Simulation summary

a Mg2NiIr5B2(110) slab in P4/mbm was studied in r2SCAN, where its work function equals 4.51 eV.